polar Pca2₁ phase of ZrO2 with 3.12 cat.% Mg and compensating vacancies on 1.56% of O sites, film constrained in plane to the (001) net of the polar phase, biaxially strained by -1%, own lowest-energy orientation, alloy modeled by one Zr31MgO63 SQS by r2SCAN+rVV10 => mean Bader charge of Mg 1.77 e, mean Bader charge of Zr 2.69 e, mean Bader charge of O -1.35 e
Hf0.5Zr0.5O2:Mg (3.12 cat%) in the monoclinic P21/c phase with compensating V_O on 1.56% of sites, film constrained in plane to the (111) net of the polar phase, biaxially strained by +1%, own lowest-energy orientation, alloy modeled by one Zr16Hf15MgO63 SQS by r2SCAN+rVV10 => mean Bader charge of Mg 1.76 e, mean Bader charge of Hf 2.72 e, mean Bader charge of Zr 2.67 e, mean Bader charge of O -1.35 e